DFT results

r²SCAN+rVV10 predicts that SrEuAg₂Sb₂ [No. 164] has a DOS at EF of 0.095 per eV per atom.
r2SCAN gives VNiAl₂ [No. 123] a DOS at EF of 0.37 per eV per atom.
r2SCAN gives Na₄Mn₃CrSe₈ [No. 166] a DOS at EF of 0.32 per eV per atom.
r2SCAN gives Sr₂Pd₄SnGe₃ [No. 115] a DOS at EF of 0.45 per eV per atom.